Calculated properties

Calculations on an antiparallel bilayer of PtSe2 with its upper layer shifted 1/6 of the cell's long diagonal from AbC CbA stacking (under a vertical pressure of 4 GPa, sites lettered from the bottom, anions in capitals, AbC AcB is at 1/3) with r2SCAN+rVV10 (remark: not checked against measurements) yield an energy (enthalpy) with respect to AbC AcB stacking of 212.11 meV per unit cell, a perpendicular distance between facing atomic planes of neighbouring layers of 3.016 Å and an electrostatic potential step Δφ across the slab (vacuum above minus below) of 26.9 mV.